DFT results

Compound & Space group & System & Method & Remark & Result \\
\hline
a-InGaZnO4 model prepared by cooling at 270 K/ps & - & O atom (bonded to 1 In and 2 Ga; 3.33 Å from the defect) at an O vacancy holding one H (charge +1; as H on metal; the missing O was bonded to 1 In and 3 Zn; nearest metals Zn at 1.9 Å, Zn at 2.3 Å, In at 2.6 Å, Zn at 2.9 Å and Ga at 3.2 Å) & HSE06 on r2SCAN geometries & such values missed their lab check; a learned potential made the glass; includes a lasting rearrangement of the glass & ¹⁷O NMR quadrupolar coupling parameter C_Q 5.13 MHz \\
TiSi2 & Fddd, no. 70 & freestanding 2.98 nm thick membrane with (001) surface orientation, made, a < b < c, 14 atomic layers thick & PBEsol on rescaled r2SCAN geometries & - & DOS at E_F 0.389 states/(eV atom) \\
gas-phase dissociation Ge(NMe2) → Ge + NMe2 & - & - & CCSD(T)//ωB97X-D3(BJ) & not checked against measurements; an atom's spin-orbit lowering may be too small & BDE at 0 K 3.23 eV \\
fully oxygen-covered TiN(111), with the O adatoms extending the N sublattice and a third of them carrying H & - & Cl atom (bonded to Zr; accepting an H bond from O; one of 4 alike) of intact adsorbed ZrCl4, areal coverage of 1.08 per square nanometer & r2SCAN on r2SCAN+rVV10 geometries & an idealized termination & ground-state q_Bader(Cl) -0.63 e; net Bader charge of the core-ionized chlorine atom, core-hole charge included 0.03 e; ΔN_Bader of the adsorbate (core-hole state minus ground state, overestimates charge transfer) 0.50; range of initial-state Cl 2p3/2 core-level shifts among like atoms (max − min) 0.34 eV \\
gas-phase reaction MoHCp(CO)3 → MoCp(CO)3 + H & - & - & ωB97M(2)//PBE0-D3(BJ) & not checked against measurements & reaction enthalpy Δ_rH at T = 298 K 286.6 kJ/mol \\
O2(ads) on Si-terminated MoSi2(112), tetragonal phase & - & - & detailed balance with unit sticking on r2SCAN+rVV10//rev-vdW-DF2 & the same calculation in rev-vdW-DF2 missed its lab check on binding energies; the surface itself rearranges; some starts fell apart, so it may be short-lived & log10 k_des(200 °C) in s⁻¹ -7.6; log10 k_des(300 °C) in s⁻¹ -3.4; log10 k_des(400 °C) in s⁻¹ -0.5 \\
Sc replacing Al at the 180° (21-30) DW in wurtzite-phase AlN & - & IDB*, 1 kink/2½ cells, kinks shift with the DW step, ε_biaxial = +4% ⊥ polar axis, q = 0, 1 defect/83 Å² of DW & PBEsol on r2SCAN+rVV10 geometries & not checked against measurements & E_bind (defect–wall, positive when attractive) 0.154 eV; abs(ΔE) between the two domains 0.000 eV \\
amorphous 1:3:6 indium-gallium-zinc oxide & - & O atom (bonded to 2 Ga and 2 Zn; 2.62 Å from the defect) at an O vacancy (charge +2; the missing O was bonded to 1 Ga and 3 Zn; nearest metals Zn at 2.1 Å, Zn at 2.4 Å, Ga at 2.5 Å, Ga at 2.9 Å and Zn at 3.2 Å) & DFT (r2SCAN) & such values missed their lab check; a learned potential made the glass; the structure isn't a minimum in HSE06; includes a lasting rearrangement of the glass & ¹⁷O NMR quadrupolar coupling parameter C_Q 3.52 MHz; quadrupole asymmetry parameter η 0.42 \\